DFT results

cubic diamond (C), $\mathrm{Sn_{C}}$-$\mathrm{Mg_{C}}$, charge +1, spin 1/2, about Cs symmetry, nucleus: Sn with 6 C at 1.97 to 2.31 Å and 1 Mg at 2.26 Å, part of the defect, 1.99 Å from the atom with the most spin by HSE => ∫(ρ↑ − ρ↓) dV over the atom's Voronoi cell 0.006 electrons, s-projected spin magnetization within the atom's PAW sphere -0.016 electrons, p-projected spin magnetization within the atom's PAW sphere -0.008 electrons, N$_{d}$↑ − N$_{d}$↓ in the atom's PAW sphere 0.079 electrons, atomic f spin population ρ$_{f}$ (PAW sphere) 0.005 electrons
A-La$_{2}$O$_{3}$, $\mathrm{H_{i}}$-$\mathrm{Zr_{La}}$, charge +1, spin 1/2, about C1 symmetry, nucleus: La with 7 O at 2.34 to 2.84 Å, 4.78 Å from the atom with the most spin by r2SCAN on HSE06 geometries (remark: this charge is never the stable one) => ∫(ρ↑ − ρ↓) dV over the atom's Voronoi cell 0.006 electrons
diamond cubic Si (Fd-3m), $\mathrm{Cr_{i}}$-$\mathrm{Ga_{Si}}$, charge +1, spin 2, about Cs symmetry, nucleus: Si with 4 Si at 2.33 to 2.36 Å, 4.88 Å from the atom with the most spin by r2SCAN on HSE06 geometries => ∫(ρ↑ − ρ↓) dV over the atom's Voronoi cell 0.021 electrons
monoclinic ZrO$_{2}$ (P2$_{1}$/c), $\mathrm{Hf_{Zr}}$-$\mathrm{Ga_{Zr}}$, charge 0, spin 1/2, about C1 symmetry, nucleus: Zr with 7 O at 2.03 to 2.28 Å, 2.28 Å from the atom with the most spin by PBEsol on HSE06 geometries (remark: a lower, rearranged state exists) => ∫(ρ↑ − ρ↓) dV over the atom's Voronoi cell -0.011 electrons
monoclinic HfO$_{2}$ (P2$_{1}$/c), $\mathrm{Sn_{Hf}}$-$\mathrm{Mg_{Hf}}$, charge -1, spin 1/2, about C1 symmetry, nucleus: Hf with 7 O at 2.03 to 2.21 Å, 2.17 Å from the atom with the most spin by HSE (remark: this charge is never the stable one) => ∫(ρ↑ − ρ↓) dV over the atom's Voronoi cell -0.012 electrons, s-projected spin magnetization within the atom's PAW sphere -0.001 electrons, p-projected spin magnetization within the atom's PAW sphere -0.001 electrons, N$_{d}$↑ − N$_{d}$↓ in the atom's PAW sphere -0.012 electrons
zinc-blende Si$_{0.5}$Ge$_{0.5}$ (F-43m), point defect $\mathrm{Cd_{Si}}$, an ordered alloy, charge 0, spin 1, about C3v symmetry, nucleus: Si with 4 Ge at 2.40 Å, 5.96 Å from the atom with the most spin, mean of 6 alike by HSE (remark: the ground state is unsure; probably depends on the cell's size) => ∫(ρ↑ − ρ↓) dV over the atom's Voronoi cell 0.017 electrons, s-projected spin magnetization within the atom's PAW sphere 0.001 electrons, p-projected spin magnetization within the atom's PAW sphere 0.007 electrons, N$_{d}$↑ − N$_{d}$↓ in the atom's PAW sphere 0.001 electrons
ordered Hf$_{0.5}$Zr$_{0.5}$O$_{2}$ (Pc), $\mathrm{W_{Hf}}$-$\mathrm{Si_{Hf}}$, polar orthorhombic phase, Hf and Zr in alternate (001) planes, charge 0, spin 1, about C1 symmetry, nucleus: Zr with 7 O at 2.11 to 2.30 Å, 3.36 Å from the atom with the most spin by DD-PBE0 on HSE06 geometries => ∫(ρ↑ − ρ↓) dV over the atom's Voronoi cell 0.010 electrons
monoclinic Ga$_{2}$O$_{3}$, $\mathrm{Sn_{Ga}}$-$\mathrm{Mg_{Ga}}$, charge +1, spin 1/2, on the Ga site with 6 O at a mean 2.00 Å and the Ga site with 6 O at a mean 2.00 Å, about C1 symmetry, nucleus: Sn with 6 O at 1.99 to 2.11 Å, part of the defect, 4.82 Å from the atom with the most spin by PBEsol on HSE06 geometries => ∫(ρ↑ − ρ↓) dV over the atom's Voronoi cell 0.000 electrons
4H-SiC (P6$_{3}$mc), $\mathrm{F_{i}}$-$\mathrm{B_{C}}$, 4H polytype, charge -1, spin 1/2, on the quasi-cubic site of C, about Cs symmetry, nucleus: F with 3 Si at 1.88 to 1.93 Å and 1 B at 2.14 Å, part of the defect, 2.14 Å from the atom with the most spin by r2SCAN on HSE06 geometries (remark: this charge is never the stable one) => ∫(ρ↑ − ρ↓) dV over the atom's Voronoi cell 0.105 electrons
h-BN (P6$_{3}$/mmc), $\mathrm{Si_{B}}$-$\mathrm{Si_{B}}$, at the measured lattice, charge +1, spin 1/2, about C1 symmetry, nucleus: Si with 4 N at 1.65 to 1.93 Å, part of the defect, 2.81 Å from the atom with the most spin by HSE => ∫(ρ↑ − ρ↓) dV over the atom's Voronoi cell 0.005 electrons, p-projected spin magnetization within the atom's PAW sphere 0.001 electrons, N$_{d}$↑ − N$_{d}$↓ in the atom's PAW sphere 0.001 electrons
rutile SnO$_{2}$, $\mathrm{Zn_{Sn}}$-$\mathrm{Ga_{Sn}}$, charge -2, spin 1/2, about Cs symmetry, nucleus: Sn with 6 O at 2.01 to 2.09 Å, 4.74 Å from the atom with the most spin by PBEsol on HSE06 geometries => ∫(ρ↑ − ρ↓) dV over the atom's Voronoi cell -0.001 electrons
alpha-Ge, $\mathrm{Va_{Ge}}$-$\mathrm{S_{Ge}}$, at the measured lattice, charge -1, spin 1/2, about Cs symmetry, nucleus: Ge with 4 Ge at 2.45 to 2.46 Å, 4.33 Å from the atom with the most spin, mean of 2 alike by HSE (remark: probably depends on the cell's size; sensitive to the k-mesh) => ∫(ρ↑ − ρ↓) dV over the atom's Voronoi cell 0.017 electrons, s-projected spin magnetization within the atom's PAW sphere 0.001 electrons, p-projected spin magnetization within the atom's PAW sphere 0.009 electrons
α-quartz GeO2 (P3121), Al on Ge's site next to Si on Ge's site, charge 0, spin 1/2, about C1 symmetry, nucleus: Si with 4 O at 1.60 to 1.63 Å, part of the defect, 3.48 Å from the atom with the most spin by HSE (remark: HSE06, which gave the structure, may spread the hole too far) => ∫(ρ↑ − ρ↓) dV over the atom's Voronoi cell -0.001 electrons
zinc-blende GaAs (F-43m), $\mathrm{H_{i}}$-$\mathrm{Ga_{As}}$, charge 0, spin 1/2, about Cs symmetry, nucleus: Ga with 4 As at 2.45 to 2.47 Å, 6.22 Å from the atom with the most spin, mean of 2 alike by DD-PBE0 on HSE06 geometries => ∫(ρ↑ − ρ↓) dV over the atom's Voronoi cell 0.017 electrons
w-AlN, $\mathrm{Va_{N}}$-$\mathrm{Si_{Al}}$, charge -3, spin 1/2, about Cs symmetry, nucleus: Al with 4 N at 1.83 to 2.03 Å, 2.77 Å from the atom with the most spin by DD-PBE0 on HSE06 geometries => ∫(ρ↑ − ρ↓) dV over the atom's Voronoi cell -0.002 electrons
alpha-Al$_{2}$O$_{3}$ (R-3c), point defect $\mathrm{Ta_{Al}}$, charge +1, spin 1/2, about C1 symmetry, nucleus: Ta with 6 O at 1.91 to 2.09 Å, part of the defect and with the most spin by r2SCAN on HSE06 geometries => ∫(ρ↑ − ρ↓) dV over the atom's Voronoi cell 0.713 electrons
sinoite (Si$_{2}$N$_{2}$O), $\mathrm{P_{Si}}$-$\mathrm{P_{Si}}$, charge -1, spin 1/2, about C1 symmetry, nucleus: P with 3 N at 1.53 to 1.69 Å and 1 O at 1.59 Å, part of the defect, 4.84 Å from the atom with the most spin by DD-PBE0 on HSE06 geometries (remark: this charge is never the stable one) => ∫(ρ↑ − ρ↓) dV over the atom's Voronoi cell 0.000 electrons
periclase (MgO), $\mathrm{Ti_{Mg}}$-$\mathrm{Ga_{Mg}}$, charge -1, spin 1, about C2v symmetry, nucleus: Ti with 6 O at 2.16 to 2.28 Å, part of the defect and with the most spin by HSE => ∫(ρ↑ − ρ↓) dV over the atom's Voronoi cell 1.688 electrons, s-projected spin magnetization within the atom's PAW sphere 0.010 electrons, p-projected spin magnetization within the atom's PAW sphere 0.012 electrons, N$_{d}$↑ − N$_{d}$↓ in the atom's PAW sphere 1.573 electrons
alpha-GaN, $\mathrm{Mn_{Ga}}$-$\mathrm{Al_{Ga}}$, charge 0, spin 2, about Cs symmetry, nucleus: Ga with 4 N at 1.95 Å, 3.18 Å from the atom with the most spin, mean of 2 alike by PBEsol on HSE06 geometries => ∫(ρ↑ − ρ↓) dV over the atom's Voronoi cell 0.013 electrons
zircon-type ZrSiO$_{4}$, $\mathrm{Y_{Zr}}$-$\mathrm{Al_{Si}}$, charge -1, spin 1/2, about Cs symmetry, nucleus: Si with 4 O at 1.62 to 1.63 Å, 3.41 Å from the atom with the most spin by PBEsol on HSE06 geometries => ∫(ρ↑ − ρ↓) dV over the atom's Voronoi cell -0.001 electrons